With GGA-PBE, we obtain for Sn2NiAu (R3) a calculated band-gap energy of 0.00 eV.
Calculations on InBN2 (P3m1) (at 4 GPa) with PBE+SOC yield a calculated band-gap energy of 0.82 eV.